DFT results

At the r2SCAN level, Al-site Ir in aluminum nitride (AlN) (N↑ − N↓ equivalent to 3 μB at q = -1 and 2 μB at q = -2) (remark: such values missed their lab check) shows a full width at half maximum of the emission band at 0 K for hole capture at charge -2 of 0.44 eV.
According to HISS, a vacancy–F defect pair (V_Si–F_i) in 4H-silicon carbide (Si_k site, net magnetic moment 2 μB when the charge is -1 and 1 μB when it is -2) (remark: the spin is unsure; such values missed their lab check) has a full width at half maximum of the emission band at 0 K for hole capture at charge -2 of 0.35 eV.